Calculated properties

Task: estimate the GGA-PBEsol result for rhombohedral NbRb3SeTe3 (space group R3m, no. 160) (ε_biax = -2.4% in the (0001) plane).
Answer: lowest optical phonon at the zone centre (negative if imaginary) 38.65 cm⁻¹

Task: estimate the r²SCAN result for In3AlP3As (space group Amm2) (-2.4% biaxial strain in the (010) plane).
Answer: lowest optical phonon at the zone centre (negative if imaginary) 50.78 cm⁻¹, mean electronic relative permittivity 9.174 and long-wavelength refractive index (mean over directions) 3.029

Q: What does HSE give for HfV4W (space group F-43m)?
A: The lowest optical phonon at the zone centre (negative if imaginary) is 131.8 cm⁻¹.

Task: estimate the GGA-PBEsol result for monoclinic Al2Cu2S3Se (space group C2, no. 5) (+2% axial strain along [010] at fixed cross-section).
Answer: lowest optical phonon at the zone centre (negative if imaginary) 74.51 cm⁻¹